gamma′-tetranickel nitride | DFT (r2SCAN) | reflectance at a wavelength of 450 nm: 35 % | reflectance at a wavelength of 550 nm: 38 % | reflectance at a wavelength of 633 nm: 50 % | reflectance at a wavelength of 650 nm: 51 %
Sr5In3 (space group I4/mcm) | DFT (r2SCAN) | reflectance at a wavelength of 450 nm: 49 % | reflectance at a wavelength of 550 nm: 64 % | reflectance at a wavelength of 633 nm: 58 % | reflectance at a wavelength of 650 nm: 56 %
Ag2PF6 (space group C2/c) | DFT (r2SCAN) | reflectance at a wavelength of 450 nm: 7 % | reflectance at a wavelength of 550 nm: 21 % | reflectance at a wavelength of 633 nm: 34 % | reflectance at a wavelength of 650 nm: 35 %